Calculated properties

Task: estimate the one-shot HSE06 on r2SCAN+rVV10 orbitals and geometries result for a freestanding Hf0.5Zr0.5O2 membrane with (100) faces and 6 cation layers, derived from the polar oIII polymorph (Pca2_1) (polar axis c, Hf and Zr in alternate planes, 1×2 cell, bare, doped with 1 Zn for Hf and 1 O vacancy per 51 Å² cell, dopants in the outermost cation layer at the face with the lower vacuum level before doping) (remark: not checked against measurements).
Answer: solution energy, taking up wurtzite ZnO and giving off monoclinic HfO2 -0.083 eV per Zn